Simulation summary

Task: estimate the LDA result for a two-dimensional (2D) nanosheet of BN (space group P-6m2) (3 layers).
Answer: cleavage energy 0.19 J/m2

Q: What does PBE+D3(BJ) give for a two-dimensional (2D) nanosheet of Hf2SSe2Te (space group Pm) (1 layer)?
A: The cleavage energy is 0.40 J/m2.

Task: estimate the PBE+D3(BJ) result for a sheet of Mo2S3Te (space group Cm) (2 layers).
Answer: cleavage energy 0.63 J/m2

Q: What does PBE+D3(BJ) give for a two-dimensional (2D) nanosheet of Janus PtSSe (1 layer)?
A: The cleavage energy is 0.64 J/m2.

Q: What does MACE-MPA-0+D3(BJ) (machine-learned potential) give for a two-dimensional (2D) nanosheet of Ga2TeSe (space group P3m1) (2 layers)?
A: The cleavage energy is 0.37 J/m2.

Q: What does PBE+D3(BJ) give for a two-dimensional (2D) nanosheet of Sn3GeSe8 (space group P-3m1) (2 layers)?
A: The cleavage energy is 0.40 J/m2.

Q: What does rVV10 give for a two-dimensional (2D) nanosheet of PbAs2Se2Te2 (space group R-3m) (2 layers)?
A: The cleavage energy is 0.43 J/m2.

Q: What does rev-vdW-DF2 give for a two-dimensional (2D) nanosheet of BAs (space group P6_3/mmc) (1 layer)?
A: The cleavage energy is 0.32 J/m2.

Q: What does LDA give for a sheet of Ga3Te2Se (space group C2/m) (2 layers)?
A: The cleavage energy is 0.18 J/m2.

Task: estimate the PBE+D3(BJ) result for a two-dimensional (2D) nanosheet of β-GaSe (3 layers).
Answer: cleavage energy 0.30 J/m2

Q: What does PBE+D3(BJ) give for a two-dimensional (2D) nanosheet of Hf2N2ClBr (space group R3m) (2 layers)?
A: The cleavage energy is 0.31 J/m2.

Q: What does PBE+D3(BJ) give for a two-dimensional (2D) nanosheet of BiSbTe3 (space group R3m) (2 layers)?
A: The cleavage energy is 0.47 J/m2.

Q: What does PBE+D3(BJ) give for a sheet of 3R-MoSe2 (space group R3m) (5 layers)?
A: The cleavage energy is 0.58 J/m2.

Q: What does PBE+D3(BJ) give for a two-dimensional (2D) nanosheet of VSe2 (space group P-3m1) (3 layers) (remark: not the ground state)?
A: The cleavage energy is 0.62 J/m2.

Task: estimate the PET-OMat-S+D3(BJ) (machine-learned potential) result for a two-dimensional (2D) nanosheet of Sn3ZrS8 (space group P2/m) (2 layers).
Answer: cleavage energy 0.34 J/m2

Task: estimate the PET-OMat-S+D3(BJ) (machine-learned potential) result for a two-dimensional (2D) nanosheet of GaTlSeTe (space group P3m1) (1 layer).
Answer: cleavage energy 0.31 J/m2